- V4SiSb2 (I4/mcm): r²SCAN shear modulus 78 GPa, Young's modulus 181 GPa
- LiNbO3-type magnesium metastannate: r²SCAN+rVV10 shear modulus 100 GPa, Young's modulus 252 GPa
- V5Ge (P42/mmc): r²SCAN shear modulus 88 GPa, Young's modulus 230 GPa
- HoZn2 (Imma): r²SCAN shear modulus 47 GPa, Young's modulus 117 GPa